First-principles data

Pd₇InP₂Te₂ (I4/mmm, #139) by DFT-r2SCAN → shear modulus G 42.8 GPa, modulus of elasticity in tension 115 GPa, transverse contraction ratio 0.34, density 8.79 g/cc, incompressibility K 121 GPa, A^U 1.1
LaNi₆Ge₄ (P-6m2, #187) by DFT-r2SCAN → shear modulus G 56.9 GPa, modulus of elasticity in tension 152 GPa, transverse contraction ratio 0.34, density 8.44 g/cc, incompressibility K 155 GPa, A^U 0.09